PN2Br5 [P1] by rev-vdW-DF2 (remark: doubtful) → electron effective mass 1.30 m₀
ScLaCuGa [F-43m] by HSE06 hybrid DFT → volume per atom 22 Å3/atom
Rb4SeTe [R-3m] by GW (G₀W₀@r2SCAN) → calculated bandgap energy 3.4 eV
In2AgZn [P4mm] by DFT (PBEsol) → DOS within ~0.2 eV of EF 0.364 states/eV per atom, free-carrier plasma energy averaged over all directions 8.959 eV, in-plane Drude plasma frequency 9.443 eV, bare c-axis plasma frequency ωp,c 7.901 eV, mean ρ0 × λ over crystal directions 8.518 10⁻¹⁶ Ω m², basal-plane ρλ 7.766 10⁻¹⁶ Ω m²
Ba3CoO6 [C2/m] by r2SCAN meta-GGA → net spin moment 0.3 μB per atom
CuSiO3 [Pmma], uniaxially strained by -3% along [010] by LC-ωPBE (remark: not the ground state) → net spin moment 0.2 μB per atom
Li2HgBr4 [P-42m] by r2SCAN meta-GGA (remark: without LO-TO splitting) → highest-frequency Γ mode without LO–TO splitting 332 cm-1
NiPtCuAl [Pmmm], keeping the AgPtCuAl lattice by AM05 → net spin moment 0.0 μB per atom
BaAs3 [C2/m], +1.6% biaxial strain in the (001) plane by DFT (PBEsol) → volume per atom 27 Å3/atom
Li2SnI4 [C2/m] by DFT (PBEsol) → volume per atom 35 Å3/atom
CuAgSe4O10 [P-1] by LDA+U → maximum local spin moment 0.000 μB
Cs2AcLaTeS3 [Pm] by SCAN+rVV10 → volume per atom 36 Å3/atom
Ga2AlSbTe3 [Cm] by PBEsol0 → calculated bandgap energy 1.4 eV
Sr2NiCuAs2 [P-6m2] by DFT (PBEsol) (remark: without LO-TO splitting) → highest-frequency Γ mode without LO–TO splitting 234 cm-1
BaZnAsH [P3m1] by DFT (PBEsol) → Hill-averaged shear modulus GH 37.63 GPa, Hill-averaged Young's modulus 91.42 GPa, C11 124.2 GPa, C12 32.84 GPa, C13 29.50 GPa
NiCuBi2 [P-3m1] by HISS → volume per atom 20 Å3/atom
Au2CdSnSeSTe2 [Cm] by HSE06 hybrid DFT → calculated minimum direct energy gap 0.588 eV
Mg2GeSiP4 [I-4] by DFT (PBEsol) → Debye temperature from elastic wave velocities 409.7 K
HfMo4Se9Te [P3m1] by BEEF-vdW → formation enthalpy -0.5 eV/atom
Ge3Sn2SeTe4 [I4mm] by r2SCAN meta-GGA → formation enthalpy -0.1 eV/atom
YTiZr [P3m1] by SevenNet-l3i5 (machine-learned potential) → volume per atom 24 Å3/atom
omega-phase Nb by DFT-LDA → wavenumber of the lowest-lying optical phonon at the Brillouin zone centre (negative if imaginary) -176.7 cm-1
Pb2CdSTe2 [P-3m1] by DFT (PBEsol) → formation enthalpy -0.4 eV/atom
CrSn2 [P6222] by SevenNet-l3i5 (machine-learned potential) (remark: not the ground state) → wavenumber of the lowest-lying optical phonon at the Brillouin zone centre (negative if imaginary) 30.33 cm-1